Crystal, Space group, Method, Result
GaZn₂, Pnma, DFT (r2SCAN), interband imaginary permittivity ε″ at 0.5 eV 58; interband imaginary permittivity ε″ at 0.75 eV 31; interband imaginary permittivity ε″ at 1 eV 19; interband imaginary permittivity ε″ at 1.25 eV 19; interband imaginary permittivity ε″ at 1.5 eV 21; interband imaginary permittivity ε″ at 2 eV 45
AgMg₄Ni, P4/mmm, DFT (r2SCAN), maximum ρλ over the transport axes 11.6 ×10⁻¹⁶ Ω m²
CoNbO₇Sr₃, Cm, r2SCAN+U, hull distance 48 meV/atom; theoretical density 5.36 g/cm3
Co₄Ga₉La₁₁, Cmmm, DFT (r2SCAN), average volume per atom 24.1 Å³ per atom
KCuP3O9, P1, DFT (r2SCAN), saturation magnetic polarisation Js 0.056 T
AuGe₂La₂, C2/m, DFT (r2SCAN), density of states at the Fermi level with spin-orbit coupling 0.37 per eV per atom
FeMo₄V₅, P4/mmm, DFT (r2SCAN), minimum vanadium–iron bond distance d_min 2.59 Å; minimum vanadium–molybdenum bond distance d_min 2.62 Å
Ba₂CuS₅Zr, Cmc2₁, r2SCAN+rVV10, elastic shear modulus 22.3 GPa; Young's modulus 58.1 GPa; Poisson ratio (ν) 0.30; theoretical density 4.48 g/cm3; inverse volume compressibility 48.1 GPa; universal elastic anisotropy index 1.4